First-principles data

Formula & System & Method & Remark & Result \\
\hline
acid hydrolysis of the Ga–O bond in the Ga$_{2}$O$_{3}$ cluster model Ga(OH)F(H$_{2}$O)-OGa(OH)$_{2}$(H$_{2}$O) by aqueous H$_{3}$O⁺ & microsolvated by 3 additional H2O, c(etchant) = 1 mol/L, bond hydrolysis & ωB97M-V/SMD//B3LYP-D4 & this method missed its lab check; includes the metal's uptake of water; the metal may hold too few waters; forms with a further bridge, which can be much lower, were left out & Gibbs energy of the reactant complex relative to the separated reactants (25 °C) -38.5 kJ/mol; Gibbs energy of the transition state relative to the separated reactants (Ga-O breaks, 25 °C) 16.1 kJ/mol; Gibbs energy of the product complex relative to the separated reactants (25 °C) -25.7 kJ/mol \\
the aqueous cleavage of the Si-O bond of SiF2-O in the ring SiF2O(SiH2O) (a cluster model of strained SiO2) by HF with H3O⁺ & 3 further explicit waters, etchant at 1 mol/L, its parts already together, associative path & ωB97M-V/SMD//B3LYP-D4 & this method missed its lab check & Gibbs energy of the reactant complex relative to the separated reactants (25 °C) 33.2 kJ/mol; Gibbs energy of the intermediate relative to the separated reactants (adduct, 25 °C) -36.7 kJ/mol; Gibbs energy of the product complex relative to the separated reactants (25 °C) -101.3 kJ/mol \\
breaking of the Si-O bond in a cluster model of SiO$_{2}$, Si(OSiH$_{3}$)(OH)$_{2}$-OSiH$_{3}$, on reaction with F⁻ in the aqueous phase & with 6 extra explicit water molecules and 1 M etchant, via an associative route & ωB97M-V/C-PCM//B3LYP-D4 & this method missed its lab check & Gibbs energy of the reactant complex relative to the separated reactants (25 °C) 5.3 kJ/mol; Gibbs energy of the first transition state relative to the separated reactants (Si-F forms, 25 °C) 29.0 kJ/mol; Gibbs energy of the intermediate relative to the separated reactants (adduct, 25 °C) 10.6 kJ/mol; Gibbs energy of the second transition state relative to the separated reactants (Si-O breaks, 25 °C) 53.3 kJ/mol; Gibbs energy of the product complex relative to the separated reactants (25 °C) 20.6 kJ/mol \\
cleavage of the Mo–O bond by aqueous HF$_{2}$⁻ in the MoO$_{2}$(OH)-OMoO$_{2}$OH cluster model of MoO$_{3}$ & no further explicit waters, etchant at 1 mol/L, a path on which the metal first binds the new group & LC-ωPBE-D3(BJ)/SMD//B3LYP-D4 & this method missed its lab check; includes the metal's uptake of water; the metal may hold too few waters; with so few waters the separated reactants lie too high, so the etchant seems too reactive; forms with a further bridge, which can be much lower, were left out & Gibbs energy of the reactant complex relative to the separated reactants (25 °C) -16.7 kJ/mol; Gibbs energy of the first transition state relative to the separated reactants (Mo-F forms, 25 °C) -1.6 kJ/mol; Gibbs energy of the intermediate relative to the separated reactants (with the bond whole and a new group other than water on the metal, 25 °C) -18.8 kJ/mol; Gibbs energy of the second transition state relative to the separated reactants (Mo-F forms, Mo-O breaks and H transfer, 25 °C) -7.9 kJ/mol; Gibbs energy of the product complex relative to the separated reactants (25 °C) -26.3 kJ/mol \\
the aqueous cleavage of the Si-N bond of SiH3-NHSiH3 (a cluster model of hydrogen-rich nitride or polysilazane) by H3PO4 & 3 further explicit waters, etchant at 1 mol/L, associative path & ωB97M-V/SMD//B3LYP-D4 & this method missed its lab check & Gibbs energy of the reactant complex relative to the separated reactants (25 °C) 32.5 kJ/mol; Gibbs energy of the intermediate relative to the separated reactants (adduct, 25 °C) -0.1 kJ/mol; Gibbs energy of the second transition state relative to the separated reactants (Si-N breaks, 25 °C) 11.2 kJ/mol; Gibbs energy of the product complex relative to the separated reactants (25 °C) -24.6 kJ/mol \\
HF attack on a SiH$_{2}$(GeH$_{3}$)-GeH$_{3}$ cluster representing SiGe with Si–Ge bond rupture in aqueous medium & etchant at 1 mol/L, no additional explicit waters, direct adduct-free path & DLPNO-CCSD(T)/CBS//B3LYP-D4 plus ωB97M-V/SMD solvation & this method missed its lab check & Gibbs energy of the reactant complex relative to the separated reactants (25 °C) 22.0 kJ/mol; Gibbs energy of the transition state relative to the separated reactants (Si-F forms, Si-Ge breaks and H transfer, 25 °C) 202.6 kJ/mol; Gibbs energy of the product complex relative to the separated reactants (25 °C) -64.9 kJ/mol \\
cleavage of the Ta–O bond by aqueous HF$_{2}$⁻ in the TaO(OH)$_{2}$-OTaO(OH)$_{2}$ cluster model of Ta$_{2}$O$_{5}$ & +1 explicit H₂O, etchant 1 mol/L, metal coordinates the incoming group first & ωB97M-V/SMD//B3LYP-D4 & this method missed its lab check; includes the metal's uptake of water; the metal may hold too few waters; with so few waters the separated reactants lie too high, so the etchant seems too reactive; forms with a further bridge, which can be much lower, were left out & Gibbs energy of the reactant complex relative to the separated reactants (25 °C) -15.9 kJ/mol; Gibbs energy of the first transition state relative to the separated reactants (Ta-F forms, 25 °C) -11.4 kJ/mol; Gibbs energy of the first intermediate relative to the separated reactants (with the bond whole and a new group other than water on the metal, 25 °C) -78.6 kJ/mol; Gibbs energy of the second transition state relative to the separated reactants (Ta-F forms and H transfer, 25 °C) -59.0 kJ/mol; Gibbs energy of the second intermediate relative to the separated reactants (with the bond whole and a new group other than water on the metal, 25 °C) -130.5 kJ/mol; Gibbs energy of the third transition state relative to the separated reactants (Ta-O breaks, 25 °C) -69.9 kJ/mol \\
the aqueous cleavage of the W-O bond of WO2(OH)-OWO2OH (a cluster model of WO3) by H3PO4 & 1 further explicit water, etchant at 1 mol/L, a path on which the metal first binds the new group & PBE0-D3(BJ)/SMD//B3LYP-D4 & this method missed its lab check; includes the metal's uptake of water; the metal may hold too few waters; forms with a further bridge, which can be much lower, were left out & Gibbs energy of the reactant complex relative to the separated reactants (25 °C) -17.4 kJ/mol; Gibbs energy of the first transition state relative to the separated reactants (W-O forms, 25 °C) -13.2 kJ/mol; Gibbs energy of the first intermediate relative to the separated reactants (with the bond whole and a new group other than water on the metal, 25 °C) -28.1 kJ/mol; Gibbs energy of the second transition state relative to the separated reactants (W-O forms, 25 °C) -8.1 kJ/mol; Gibbs energy of the second intermediate relative to the separated reactants (with the bond whole and a new group other than water on the metal, 25 °C) -12.7 kJ/mol; Gibbs energy of the third transition state relative to the separated reactants (W-O breaks, 25 °C) 7.4 kJ/mol \\
aqueous cleavage of the Ge-S bond of Ge(OH)3-SGeH3 (a cluster model of sulfur-passivated germanium) by H3PO4 & with 3 extra explicit water molecules and 1 M etchant, via an associative route & PBE0-D3(BJ)/SMD//B3LYP-D4 & this method missed its lab check & Gibbs energy of the reactant complex relative to the separated reactants (25 °C) 12.2 kJ/mol \\
aqueous cleavage of the Si-O bond of Si(OH)3-OAl(OH)3⁻ (a cluster model of a silicate of Al) by water (helped by H3PO4) & with 3 extra explicit water molecules and 1 M etchant, via an associative route & r2SCAN-D4/SMD//B3LYP-D4 & this method missed its lab check; includes the metal's uptake of water; the metal may hold too few waters; forms with a further bridge, which can be much lower, were left out & Gibbs energy of the reactant complex relative to the separated reactants (25 °C) -24.2 kJ/mol; Gibbs energy of the product complex relative to the separated reactants (25 °C) -19.2 kJ/mol \\
Si–C bond cleavage by HF in the low-k organosilicate cluster model Si(OH)$_{3}$-CH$_{3}$ in aqueous solution & with 6 extra explicit water molecules and 1 M etchant, via an associative route & PBE0-D3(BJ)/SMD//B3LYP-D4 & this method missed its lab check & Gibbs energy of the reactant complex relative to the separated reactants (25 °C) 14.2 kJ/mol; Gibbs energy of the first transition state relative to the separated reactants (Si-F forms and H transfer, 25 °C) 74.3 kJ/mol; Gibbs energy of the intermediate relative to the separated reactants (adduct, 25 °C) 39.1 kJ/mol; Gibbs energy of the second transition state relative to the separated reactants (Si-C breaks and 3 H transfers, 25 °C) 168.1 kJ/mol; Gibbs energy of the product complex relative to the separated reactants (25 °C) -78.8 kJ/mol \\
the aqueous cleavage of the Si-O bond of SiF3-OSiH3 (a cluster model of SiO2) by HF & 1 further explicit water, etchant at 1 mol/L, associative path & ωB97M-V/SMD//B3LYP-D4 & this method missed its lab check & Gibbs energy of the reactant complex relative to the separated reactants (25 °C) 19.9 kJ/mol; Gibbs energy of the first transition state relative to the separated reactants (Si-F forms and H transfer, 25 °C) 32.1 kJ/mol; Gibbs energy of the first intermediate relative to the separated reactants (adduct, 25 °C) 28.2 kJ/mol; Gibbs energy of the second transition state relative to the separated reactants (H transfer, 25 °C) 58.4 kJ/mol; Gibbs energy of the product complex relative to the separated reactants (25 °C) 20.6 kJ/mol \\
Si-Si bond cleavage in Si(SiH$_{3}$)F$_{2}$-SiH$_{3}$ (a cluster model of silicon) by OH⁻ in aqueous solution & 1 extra explicit H2O, etchant concentration 1 mol/L, stepwise via adduct & PBE0-D3(BJ)/SMD//B3LYP-D4 & this method missed its lab check; with so few waters the separated reactants lie too high, so the etchant seems too reactive & Gibbs energy of the reactant complex relative to the separated reactants (25 °C) 29.4 kJ/mol; Gibbs energy of the intermediate relative to the separated reactants (adduct, 25 °C) -78.3 kJ/mol; Gibbs energy of the second transition state relative to the separated reactants (Si-Si breaks and H transfer, 25 °C) -38.9 kJ/mol; Gibbs energy of the product complex relative to the separated reactants (25 °C) -168.3 kJ/mol \\
the aqueous oxidation of the Si-H bond of Si-H on the dimer of a nine-atom cage cut from Si(100) and capped with H (a cluster model of silicon) by H2SO5 & 3 further explicit waters, etchant at 1 mol/L, its parts already together, one-step oxidation & r2SCAN-D4/SMD//B3LYP-D4 & this method missed its lab check & Gibbs energy of the reactant complex relative to the separated reactants (25 °C) 29.6 kJ/mol; Gibbs energy of the transition state relative to the separated reactants (Si-O forms, H-O forms, Si-H breaks, O-O breaks and H transfer, 25 °C) 68.0 kJ/mol; Gibbs energy of the product complex relative to the separated reactants (25 °C) -383.9 kJ/mol \\
aqueous cleavage of the Zr-O bond of ZrF$_{3}$-OSi(OH)$_{3}$ (a cluster model of a silicate of Zr) by acid hydrolysis with H$_{3}$O⁺ & microsolvated by 3 additional H2O, c(etchant) = 1 mol/L, bond hydrolysis & ωB97M-V/C-PCM//B3LYP-D4 & this method missed its lab check; includes the metal's uptake of water; the metal may hold too few waters; forms with a further bridge, which can be much lower, were left out & Gibbs energy of the reactant complex relative to the separated reactants (25 °C) -66.0 kJ/mol; Gibbs energy of the transition state relative to the separated reactants (Zr-O breaks, 25 °C) -70.3 kJ/mol; Gibbs energy of the product complex relative to the separated reactants (25 °C) -75.7 kJ/mol \\
aqueous cleavage of the Ga-O bond of Ga(OH)2(H2O)-OZn(OH)(H2O)2 (a cluster model of an oxide of In, Ga, Zn or Sn, such as IGZO or ITO) by HF with H3O⁺ & 3 extra explicit H2O, [preassociated etchant] = 1 M, via initial coordination of the entering group to the metal & r2SCAN-D4/SMD//B3LYP-D4 & this method missed its lab check; includes the metal's uptake of water; the metal may hold too few waters; forms with a further bridge, which can be much lower, were left out & Gibbs energy of the reactant complex relative to the separated reactants (25 °C) -81.2 kJ/mol; Gibbs energy of the first transition state relative to the separated reactants (Ga-F forms, 25 °C) -54.8 kJ/mol; Gibbs energy of the second transition state relative to the separated reactants (Ga-O breaks and 2 H transfers, 25 °C) -59.9 kJ/mol \\
the aqueous oxidation of the Ge-H bond of Ge(GeH3)3-H (a cluster model of germanium) by H2O2 with HF & 3 further explicit waters, etchant at 1 mol/L, its parts already together, one-step oxidation & ωB97M-V/SMD//B3LYP-D4 & this method missed its lab check & Gibbs energy of the reactant complex relative to the separated reactants (25 °C) 22.5 kJ/mol; Gibbs energy of the product complex relative to the separated reactants (25 °C) -338.2 kJ/mol \\
cleavage of the Hf–O bond by aqueous HF$_{2}$⁻ in the Hf(OH)$_{3}$-OHf(OH)$_{3}$ cluster model of HfO$_{2}$ & 6 extra explicit H2O, [etchant] = 1 M, incoming ligand coordinates to the metal first & LC-ωPBE-D3(BJ)/SMD//B3LYP-D4 & this method missed its lab check; includes the metal's uptake of water; the metal may hold too few waters; forms with a further bridge, which can be much lower, were left out & Gibbs energy of the reactant complex relative to the separated reactants (25 °C) -132.9 kJ/mol; Gibbs energy of the first transition state relative to the separated reactants (Hf-F forms, 25 °C) -96.6 kJ/mol; Gibbs energy of the first intermediate relative to the separated reactants (with the bond whole and a new group other than water on the metal, 25 °C) -154.2 kJ/mol; Gibbs energy of the second transition state relative to the separated reactants (Hf-F forms, 25 °C) -128.7 kJ/mol; Gibbs energy of the second intermediate relative to the separated reactants (with the bond whole and a new group other than water on the metal, 25 °C) -189.4 kJ/mol; Gibbs energy of the third transition state relative to the separated reactants (Hf-O breaks, 25 °C) -131.9 kJ/mol \\
Al–O bond cleavage in Al(OH)F(H$_{2}$O)-OAl(OH)$_{2}$(H$_{2}$O) (a cluster model of Al$_{2}$O$_{3}$) by H$_{2}$O$_{2}$ in aqueous solution with the reagent's O–O bond left intact & 3 extra explicit H2O, [etchant] = 1 M, incoming ligand coordinates to the metal first & ωB97M-V/SMD//B3LYP-D4 & this method missed its lab check; includes the metal's uptake of water; the metal may hold too few waters; forms with a further bridge, which can be much lower, were left out & Gibbs energy of the reactant complex relative to the separated reactants (25 °C) -26.5 kJ/mol \\
aqueous Si-O bond scission in Si(NH$_{2}$)(OH)$_{2}$-OSiH$_{3}$, a silicon oxynitride cluster, by HF in the presence of H$_{3}$PO$_{4}$ & reactants plus 3 explicit H2O, preformed etchant complex conc. 1 M, associative mechanism & r2SCAN-D4/SMD//B3LYP-D4 & this method missed its lab check & Gibbs energy of the reactant complex relative to the separated reactants (25 °C) -15.2 kJ/mol; Gibbs energy of the first transition state relative to the separated reactants (Si-F forms, 25 °C) 3.0 kJ/mol; Gibbs energy of the intermediate relative to the separated reactants (adduct, 25 °C) -38.9 kJ/mol; Gibbs energy of the second transition state relative to the separated reactants (Si-O breaks and 2 H transfers, 25 °C) 9.0 kJ/mol; Gibbs energy of the product complex relative to the separated reactants (25 °C) -2.4 kJ/mol \\
HCl-mediated splitting of the Sn–O bond in the SnF$_{3}$-OSi(OH)$_{3}$ cluster model of tin silicate in aqueous media & 3 extra explicit H2O, [preassociated etchant] = 1 M, via initial coordination of the entering group to the metal & LC-ωPBE-D3(BJ)/SMD//B3LYP-D4 & this method missed its lab check; includes the metal's uptake of water; the metal may hold too few waters; forms with a further bridge, which can be much lower, were left out & Gibbs energy of the reactant complex relative to the separated reactants (25 °C) -98.4 kJ/mol; Gibbs energy of the first transition state relative to the separated reactants (Sn-Cl forms, 25 °C) -53.2 kJ/mol; Gibbs energy of the first intermediate relative to the separated reactants (with the bond whole and a new group other than water on the metal, 25 °C) -132.0 kJ/mol; Gibbs energy of the second transition state relative to the separated reactants (H transfer, 25 °C) -130.1 kJ/mol; Gibbs energy of the second intermediate relative to the separated reactants (with the bond whole and a new group other than water on the metal, 25 °C) -130.1 kJ/mol; Gibbs energy of the third transition state relative to the separated reactants (Sn-O breaks, 25 °C) -82.6 kJ/mol \\
the aqueous cleavage of the Si-O bond of Si(C(CH3)3)(CH3)2-OSiH3 (a cluster model of a silylated oxide or low-k film) by OH⁻ & 3 further explicit waters, etchant at 1 mol/L, associative path & ωB97M-V/C-PCM//B3LYP-D4 & this method missed its lab check & Gibbs energy of the reactant complex relative to the separated reactants (25 °C) 40.8 kJ/mol; Gibbs energy of the first transition state relative to the separated reactants (Si-O forms, 25 °C) 85.8 kJ/mol; Gibbs energy of the intermediate relative to the separated reactants (adduct, 25 °C) 76.6 kJ/mol; Gibbs energy of the second transition state relative to the separated reactants (Si-O breaks, 25 °C) 87.6 kJ/mol; Gibbs energy of the product complex relative to the separated reactants (25 °C) 4.9 kJ/mol \\
splitting of Ge(OH)$_{3}$-OSiH$_{3}$ (model cluster for the oxide of SiGe) at its Ge–O bond with HF$_{2}$⁻ as the etchant in aqueous medium & no extra explicit waters, [etchant] = 1 mol/L, by an associative mechanism & ωB97M-V/C-PCM//B3LYP-D4 & this method missed its lab check; with so few waters the separated reactants lie too high, so the etchant seems too reactive & Gibbs energy of the reactant complex relative to the separated reactants (25 °C) -4.8 kJ/mol; Gibbs energy of the first transition state relative to the separated reactants (Ge-F forms, 25 °C) -3.1 kJ/mol; Gibbs energy of the intermediate relative to the separated reactants (adduct, 25 °C) -12.0 kJ/mol; Gibbs energy of the second transition state relative to the separated reactants (Ge-O breaks and H transfer, 25 °C) 18.0 kJ/mol; Gibbs energy of the product complex relative to the separated reactants (25 °C) -30.2 kJ/mol \\
Si-Si bond cleavage in Si(OH)$_{3}$-SiF$_{3}$ (a cluster model of silicon) by HF in aqueous solution & with 3 extra explicit water molecules and 1 M etchant, via an associative route & PBE0-D3(BJ)/SMD//B3LYP-D4 & this method missed its lab check & Gibbs energy of the reactant complex relative to the separated reactants (25 °C) 10.3 kJ/mol; Gibbs energy of the first transition state relative to the separated reactants (Si-F forms and 2 H transfers, 25 °C) 36.3 kJ/mol; Gibbs energy of the first intermediate relative to the separated reactants (adduct, 25 °C) 14.7 kJ/mol; Gibbs energy of the second transition state relative to the separated reactants (Si-Si breaks, 25 °C) 43.6 kJ/mol; Gibbs energy of the second intermediate relative to the separated reactants (with the bond broken and a new group on the center, 25 °C) 10.3 kJ/mol; Gibbs energy of the product complex relative to the separated reactants (25 °C) -101.2 kJ/mol \\
H2C2O4-mediated scission of the Ta–O bond of the Ta$_{2}$O$_{5}$ cluster model TaO(OH)$_{2}$-OTaO(OH)$_{2}$ in water & 3 extra explicit H2O, [etchant] = 1 M, incoming ligand coordinates to the metal first & LC-ωPBE-D3(BJ)/SMD//B3LYP-D4 & this method missed its lab check; includes the metal's uptake of water; the metal may hold too few waters; forms with a further bridge, which can be much lower, were left out & Gibbs energy of the reactant complex relative to the separated reactants (25 °C) -84.3 kJ/mol; Gibbs energy of the first transition state relative to the separated reactants (Ta-O forms, 25 °C) -80.8 kJ/mol; Gibbs energy of the first intermediate relative to the separated reactants (with the bond whole and a new group other than water on the metal, 25 °C) -117.2 kJ/mol; Gibbs energy of the second transition state relative to the separated reactants (Ta-O forms, 25 °C) -81.8 kJ/mol; Gibbs energy of the second intermediate relative to the separated reactants (with the bond whole and a new group other than water on the metal, 25 °C) -155.7 kJ/mol; Gibbs energy of the third transition state relative to the separated reactants (2 H transfers, 25 °C) -98.7 kJ/mol \\
aqueous cleavage of the Si-O bond of Si(OH)3-OC2H5 (a cluster model of deposited SiO2) by HF with H3O⁺ & reactants plus 3 explicit H2O, preformed etchant complex conc. 1 M, associative mechanism & ωB97M-V/C-PCM//B3LYP-D4 & this method missed its lab check & Gibbs energy of the reactant complex relative to the separated reactants (25 °C) 26.1 kJ/mol; Gibbs energy of the first transition state relative to the separated reactants (Si-F forms and 3 H transfers, 25 °C) 65.2 kJ/mol; Gibbs energy of the intermediate relative to the separated reactants (adduct, 25 °C) 7.0 kJ/mol; Gibbs energy of the second transition state relative to the separated reactants (Si-O breaks, 25 °C) 9.0 kJ/mol; Gibbs energy of the product complex relative to the separated reactants (25 °C) -6.8 kJ/mol \\
aqueous reaction in which HCl breaks the Sn-O bond of the Sn(OH)$_{3}$-OSn(OH)$_{2}$CH$_{3}$ cluster (a model for a tin-oxo metal oxide resist) & 3 extra explicit H2O, [preassociated etchant] = 1 M, via initial coordination of the entering group to the metal & ωB97M-V/C-PCM//B3LYP-D4 & this method missed its lab check; includes the metal's uptake of water; the metal may hold too few waters; forms with a further bridge, which can be much lower, were left out & Gibbs energy of the reactant complex relative to the separated reactants (25 °C) -75.3 kJ/mol; Gibbs energy of the first transition state relative to the separated reactants (Sn-Cl forms, 25 °C) -54.6 kJ/mol \\
aqueous H$_{2}$O$_{2}$/HCl oxidation of the corner SiF-Si bond on an H-terminated Si10 cage representing Si(111) & 3 additional explicit water molecules, 1 M preassociated etchant, stepwise oxidation & ωB97M-V/SMD//B3LYP-D4 & this method missed its lab check & Gibbs energy of the reactant complex relative to the separated reactants (25 °C) 26.7 kJ/mol; Gibbs energy of the intermediate relative to the separated reactants (adduct, 25 °C) 91.4 kJ/mol; Gibbs energy of the second transition state relative to the separated reactants (Si-O forms, Si-Si breaks, O-O breaks and H transfer, 25 °C) 100.0 kJ/mol; Gibbs energy of the product complex relative to the separated reactants (25 °C) -480.6 kJ/mol \\
Si-N bond-breaking reaction in wet etching of silicon nitride by aqueous H$_{3}$PO$_{4}$ plus H$_{3}$O⁺ (cluster model Si(NH$_{2}$)$_{2}$(OH)-NH$_{2}$) & reactants plus 3 explicit H2O, preformed etchant complex conc. 1 M, associative mechanism & LC-ωPBE-D3(BJ)/SMD//B3LYP-D4 & this method missed its lab check & Gibbs energy of the reactant complex relative to the separated reactants (25 °C) -44.0 kJ/mol; Gibbs energy of the first intermediate relative to the separated reactants (adduct, 25 °C) -112.5 kJ/mol; Gibbs energy of the second transition state relative to the separated reactants (H transfer, 25 °C) -99.8 kJ/mol; Gibbs energy of the second intermediate relative to the separated reactants (adduct, 25 °C) -111.5 kJ/mol; Gibbs energy of the third transition state relative to the separated reactants (Si-O forms, 25 °C) -80.0 kJ/mol; Gibbs energy of the third intermediate relative to the separated reactants (adduct, 25 °C) -132.4 kJ/mol \\
acid hydrolysis of the Ge–O bond in the GeO$_{2}$ cluster model Ge(OH)$_{3}$-OGe(OH)$_{3}$ by aqueous H$_{3}$O⁺ & with 2 extra explicit water molecules and 1 M etchant, via an associative route & PBE0-D3(BJ)/SMD//B3LYP-D4 & this method missed its lab check; probably too high, as the hydronium must stay beside the bond & Gibbs energy of the reactant complex relative to the separated reactants (25 °C) 8.8 kJ/mol; Gibbs energy of the first transition state relative to the separated reactants (Ge-O forms, 25 °C) 37.4 kJ/mol; Gibbs energy of the first intermediate relative to the separated reactants (adduct, 25 °C) 35.1 kJ/mol; Gibbs energy of the second intermediate relative to the separated reactants (adduct, 25 °C) 45.1 kJ/mol; Gibbs energy of the product complex relative to the separated reactants (25 °C) 15.8 kJ/mol \\
Si-N bond scission by aqueous H$_{3}$PO$_{4}$ in SiF$_{3}$-NHSiH$_{3}$ (a model cluster for Si3N4) & 1 extra explicit H2O, etchant concentration 1 mol/L, stepwise via adduct & DLPNO-CCSD(T)/CBS//B3LYP-D4 plus ωB97M-V/SMD solvation & this method missed its lab check & Gibbs energy of the reactant complex relative to the separated reactants (25 °C) 24.9 kJ/mol; Gibbs energy of the first transition state relative to the separated reactants (Si-O forms, 25 °C) 35.6 kJ/mol; Gibbs energy of the first intermediate relative to the separated reactants (adduct, 25 °C) 17.2 kJ/mol; Gibbs energy of the second transition state relative to the separated reactants (H transfer, 25 °C) 35.1 kJ/mol; Gibbs energy of the second intermediate relative to the separated reactants (adduct, 25 °C) -6.0 kJ/mol; Gibbs energy of the third transition state relative to the separated reactants (Si-O forms, 25 °C) 8.1 kJ/mol \\
aqueous cleavage of the Si-B bond of SiF3-BH3⁻ (a cluster model of boron-doped silicon) by HF & with 3 extra explicit water molecules and 1 M etchant, via an associative route & ωB97M-V/SMD//B3LYP-D4 & this method missed its lab check & Gibbs energy of the reactant complex relative to the separated reactants (25 °C) 31.8 kJ/mol; Gibbs energy of the first intermediate relative to the separated reactants (adduct, 25 °C) 77.7 kJ/mol; Gibbs energy of the second transition state relative to the separated reactants (H transfer, 25 °C) 120.6 kJ/mol; Gibbs energy of the second intermediate relative to the separated reactants (adduct, 25 °C) -8.5 kJ/mol; Gibbs energy of the third transition state relative to the separated reactants (Si-B breaks, 25 °C) 18.1 kJ/mol; Gibbs energy of the product complex relative to the separated reactants (25 °C) -47.4 kJ/mol \\